Within rev-vdW-DF2, lead dibromide [Cmce] (under biaxial strain of +2% in the (001) plane) is found to have an energy relative to the unstrained cell of 2.314 meV/atom and a mean in-plane stress, positive in tension of 0.535 GPa.